Simulation summary

Formula; Symmetry; System; Functional; Remark; Result
Sr3In4Al2; C2/m; (010) slab, 9.7 Å thick film; DFT-PBEsol; -; work function 3.71 eV
InGaS2; P6_3mc; -; r2SCAN+D3(BJ); -; "lattice constant a 3.712 Å; lattice constant c 15.96 Å; density 4.336 g/cm³; mean distance to the nearest neighbour 2.427 Å; mean spacing of the layers 7.982 Å"
IrPtNi2Al4; I4mm; -; DFT-PBEsol; -; volume 12.9 Å³/atom
Sn2Ge3SeTe4; Imm2; (010) slab, 12.0 Å thick film; DFT-r2SCAN; -; electron affinity 3.70 eV
HgPb2Br4; C2/m; -; DFT-PBEsol; -; mean electron effective mass 0.20 m_e
Ni3In; Pm-3m; point defect Bi_In, site fraction 1/8; DFT-PBEsol; -; "lattice constant a 3.693 Å; mean distance from the doped site to its 12 nearest neighbours 2.636 Å; change in volume per atom 0.815 %"
CaAl2Se4; -; (100)-oriented slab, thickness: approx. 7 Å, indexing: ordered cell, substitution: S for outermost Se; PBEsol+D3(BJ); -; electron affinity 3.18 eV
Ba2SrCaTe4; P2/m; point defect Sb_Te (next to 3 Ba, 2 Ca and 1 Sr), site fraction 1/16; DFT-r2SCAN; -; "lattice constant a 8.379 Å; lattice constant b 4.825 Å; lattice constant c 8.291 Å; mean distance from the doped site to its 6 nearest neighbours 3.433 Å; change in volume per atom 0.211 %"
Hf2Nb2CN3; P4/mmm; neutral point defect V_Nb, relative to the pure elements, supercell of 32 atoms; r2SCAN+rVV10+SOC; -; formation energy 1.83 eV
L12 Fe3Ga; Pm-3m; Mg substituting for Fe, 1 in 24; DFT-PBEsol; -; "density of states within about 0.4 eV of the Fermi level 0.665 states/eV per atom; spin polarisation near the Fermi level -27.79 %; net spin moment of the cell 51.56 μB; largest spin moment on one atom 2.368 μB"
Sc4BiSb2; I-42d; neutral point defect V_Sc, relative to the pure elements, supercell of 28 atoms; DFT-HSE06; doubtful: it includes the strain energy of another functional's geometry; formation energy 0.89 eV
BaLaBi; I4/mmm; neutral point defect La_i, relative to the pure elements, supercell of 30 atoms; r2SCAN+SOC; doubtful: it includes the strain energy of another functional's geometry; formation energy 2.01 eV